First-principles data

crystal  space group  functional  remark  top optical phonon [cm-1]
YNaO₂  C2/m, monoclinic  r2SCAN meta-GGA  without LO-TO splitting  486